Simulation summary

According to TM, Ta_Sc in ScTe (P6₃/mmc) (site fraction 1/16) (remark: doubtful: it includes the strain energy of another functional's geometry) has a substitution energy of 3.08 eV. At the PBEsol level, C_Si in ZrSiO₄ (I4₁/amd) (site fraction 1/6) shows a substitution energy of 5.62 eV. At the r²SCAN level, In_Ga in Ca₃GaO (Pm3̄m) (site fraction 1/8) shows a substitution energy of -0.27 eV. At the optPBE-vdW level, Nb_Ge in chalcopyrite ZnGeP₂ (I4̄2d) (site fraction 1/8) (remark: doubtful: it includes the strain energy of another functional's geometry) shows a substitution energy of 0.55 eV. At the PET-OMAD-S (machine-learned potential) level, I substituting for Te (site 3 of 3) in MgZn2Te3 (Cc) (1 in 18) shows a substitution energy of 0.09 eV. According to PET-MAD-S 1.6 (machine-learned potential), Hg_Zn (site 5 of 6) in Zn₆STe₅ (Pm) (site fraction 1/12) has a substitution energy of 0.98 eV. According to MACE-MPA-0 (machine-learned potential), Al_Zn (site 2 of 5) in MgZn₅Te₆ (P3m1) (site fraction 1/15) has a substitution energy of 0.37 eV. At the r²SCAN level, Cu_Mg in MgZnSiO₄ (Pmc2₁) (site fraction 1/4) shows a substitution energy of 4.89 eV. According to r2SCAN+D3(BJ), Br_Ge in Ge (site fraction 1/54) (remark: doubtful) has a substitution energy of 2.53 eV. At the HSE06 level, Cl_S in Ag₃VSSe₃ (R3m) (site fraction 1/4) (remark: doubtful: it includes the strain energy of another functional's geometry) shows a substitution energy of -0.41 eV. At the r²SCAN level, Fe substituting for Nb in Sr2AlNbO6 (Fm-3m) (1 in 4) shows a substitution energy of 7.17 eV. According to r²SCAN, As_Ge (site 3 of 3) in Si₆Ge₅Sn (P4̄m2) (site fraction 1/20) has a substitution energy of 0.40 eV.